Simulation summary

| compound | symmetry | functional | result |
|---|---|---|---|
| Rb2AgSbI6 | P-3, #147 | hybrid DFT (HSE06) | theoretical band gap 2.80 eV |
| Cs2FeCl4 | I4/mmm | r2SCAN+U+rVV10 | formation energy -1.89 eV per atom |